Computed values

transition-state theory on r2SCAN+rVV10 predicts that the reaction C8H18O3P* → C8H17* + HO3P* at a full inhibitor layer of octylphosphonic acid (bound by OctPO3H2 → PC8H18O3* + ½ H2; 5.4 per nm²) on bare (111) face of copper (1.48 nm² cell) (remark: this method missed its lab check on layers' densities and losses; a higher saddle may lie on the way; a surface atom is also pulled from its site; an unconfirmed saddle; faster ways of decomposing weren't searched; other bonds change too; the product can fall back, so it assumes a further step that takes 1 s; the products may lie far above their lowest places; with estimated vibrations) has a log10(net TOF / s⁻¹) at 150 °C, without competing reactions of -30.3, a log10(net TOF / s⁻¹) at 250 °C, without competing reactions of -24.5, a log10(net TOF / s⁻¹) at 350 °C, without competing reactions of -20.6 and a log10(net TOF / s⁻¹) at 450 °C, without competing reactions of -17.8.
transition-state theory on ωB97M-V//r2SCAN+rVV10 gives the reaction O-[C3H9Si]* + Hf(OtBu)4 → O-Hf(OtBu)3* + [C3H9Si]OtBu (Hf(OtBu)4 = tetrakis(tert-butoxo)hafnium) at a full inhibitor layer of (dimethylamino)trimethylsilane (bound by SiMe3(NMe2) + H* → SiC3H9* + C2H7N; 2.5 per nm²) on a-HfO2 with an OH site density of 6.7 sites/nm² (1.19 nm² cell, gas at 10 Pa) (remark: not checked against measurements; crowded by its periodic images; one patch of a glass that a learned potential made; with estimated vibrations) a log10(net TOF / s⁻¹) at 150 °C, without competing reactions of -15.4, a log10(net TOF / s⁻¹) at 250 °C, without competing reactions of -13.7 and a log10(net TOF / s⁻¹) at 350 °C, without competing reactions of -12.6.
rev-vdW-DF2//r2SCAN+rVV10 gives the reaction [C6H5N]H* + NiCp2 → [C6H5N]Ni(C5H5)* + CpH (NiCp2 = bis(cyclopentadienyl)nickel) at a full inhibitor layer of aniline (bound by aniline → C6H6N* + ½ H2; 1.9 per nm²), less one molecule per cell, on bare (0001) face of ruthenium (1.57 nm² cell) (remark: not checked against measurements; a higher saddle may lie on the way; a spectator ligand has slipped on or left its metal; its electronic state is in doubt) a ΔE_TS (vs. separated reactants) of -0.86 eV and an activation energy E_a referenced to the adsorbed state of 2.35 eV.
transition-state theory on optB88-vdW//r2SCAN+rVV10 predicts that the reaction [C4H9S]* + AlH3(NMe3) → H* + [C4H9S]AlH2(NMe3) (AlH3(NMe3) = trihydrido(trimethylamine)aluminium) at a full inhibitor layer of butanethiol (bound by BuSH → C4H9S* + ½ H2; 5.6 per nm²) on clean TiN (100) facet (1.78 nm² cell, gas at 10 Pa) (remark: not checked against measurements; a higher saddle may lie on the way; from a constrained structure, not a true saddle; other bonds change too; the reference layer relaxed to a lower form; the top is only an upper limit; the top may be a constrained point on the way into the layer; with estimated vibrations) has a log10(net TOF / s⁻¹) at 150 °C, without competing reactions of -20.4, a log10(net TOF / s⁻¹) at 250 °C, without competing reactions of -16.5 and a log10(net TOF / s⁻¹) at 350 °C, without competing reactions of -13.8.
transition-state theory on rev-vdW-DF2//r2SCAN+rVV10 predicts that the reaction Si(NCO)4 → SiC4N4O4(CH3)* (in which the surface's Si-C bond parts, with what it took from the surface in brackets) on methylated amorphous SiO2 (a model of SiOCH), with 2.8 Si-CH3 and 1.4 OH per nm² (1.45 nm² cell, gas at 10 Pa) (remark: this method missed its lab check on sticking probabilities; one patch of a glass that a learned potential made; the slab may have a lower form; with estimated vibrations) has a log10 of the first-order rate constant for reaction of the adsorbed species, in s⁻¹, at 250 °C of -11.4.
r2SCAN+rVV10 gives the reaction [C4H9S]* + MoOF4 → F* + [C4H9S]MoOF3* at a full inhibitor layer of butanethiol (bound by BuSH → C4H9S* + ½ H2; 6.1 per nm²) on bare (110) face of tungsten (1.48 nm² cell) (remark: not checked against measurements; from a constrained structure, not a true saddle; the top may be a constrained point on the way into the layer) a ΔE_TS (vs. separated reactants) of 0.63 eV.
r2SCAN+rVV10 gives the reaction AlCl3 → AlCl3* (between the inhibitors) at a full inhibitor layer of butanethiol (bound by BuSH → C4H9S* + ½ H2; 5.9 per nm²), less one molecule per cell, on bare (110) face of molybdenum (1.54 nm² cell) (remark: not checked against measurements; the top may be a constrained point on the way into the layer) a ΔE_TS (vs. separated reactants) of -0.08 eV and an activation energy E_a referenced to the adsorbed state of 0.42 eV.
transition-state theory on r2SCAN+rVV10 predicts that tricarbonyl(trimethylenemethane)ruthenium adsorbed on Cl/NH-terminated β-Si3N4(0001) (6.0 Cl nm⁻², 6.0 NH nm⁻²) (1.50 nm² cell, gas at 10 Pa) (remark: not checked against measurements) has a log10 θ_mol,eq (fractional, non-reactive) at 250 °C of -10.1.